Mg$_2$PtPd (Cmmm) | GGA-PBEsol | bulk resistivity at room temperature: 2.9 micro-ohm cm
TlSrSCl (R3m), at the lattice parameters of KSrSCl | HSE | calculated energy gap: 3.19 eV
HfMoC (P31m) | r²SCAN | calculated density: 11.33 g/cm³ | average distance from each atom to its closest neighbor: 2.172 Å | unit-cell parameter a: 5.420 Å | cell parameter along the c axis: 4.952 Å | average of the 3 shortest interatomic distances from the Hf site: 2.256 Å
Ca2Rh3Cu (R-3m) | PET-OMat-S (machine-learned potential) | Hill shear modulus: 46.72 GPa | Hill-averaged Young's modulus: 122.4 GPa | c$_{11}$: 188.0 GPa | c$_{12}$: 93.97 GPa | c$_{13}$: 59.71 GPa | c$_{33}$: 170.1 GPa
KGaSnS$_4$ (I$\bar{4}$) | LDA | minimum optical phonon frequency ω$_{min}$ at the Γ point (imaginary modes negative): 69.43 cm^-1
ZrScSb (P4/nmm) | BLYP | density of states within about 0.4 eV of the Fermi energy: 0.924 states/eV per atom
FeGa$_2$Se$_4$ (I$\bar{4}$) | GGA-PBEsol | V/N: 23.3 Å³ per atom
Ba2TlTaO6 (Fm-3m) | HSE | calculated energy gap: 4.03 eV
CaAg$_2$Te$_2$ (P$\bar{3}$m1) | HSE | calculated minimum direct energy gap: 1.789 eV | reciprocal of the direction-averaged inverse hole effective mass: 0.277 m₀
Zr$_2$Hf$_2$CoIrSi$_4$ (C222), at the lattice parameters of Zr$_2$Ta$_2$CoIrSi$_4$ | r²SCAN | magnetic moment per atom: 0.16 μB/atom
RhPt$_5$ (Cmmm), under biaxial strain of -3% in the (010) plane | GGA-PBEsol | density of states within about 0.2 eV of the Fermi energy: 1.771 states/eV per atom | strain energy E$_s$: 31.46 meV per atom | average in-plane stress (tensile positive): -11.98 GPa
AlBP$_2$ (Pmn2$_1$), [100] axis strained by +2.25%, remaining dimensions unchanged | HSE | calculated minimum direct energy gap: 1.362 eV